initially unpassivated tungsten (110) surface with oxygen adsorbed to an areal density of 21.2 atoms/nm², 0.85 nm² slab cell; r²SCAN+rVV10 (remark: a rebuilt layer, which a real surface needn't reach; from a provisional projection; this coverage is unstable against its neighbours, or a lower structure was missed); mean ICOHP of the intact back bonds to W before the modification (lifted surface W bonded to 4 O of the added atoms) -2.57 eV; mean ICOHP of the intact back bonds to W after the modification (lifted surface W bonded to 4 O of the added atoms) -0.21 eV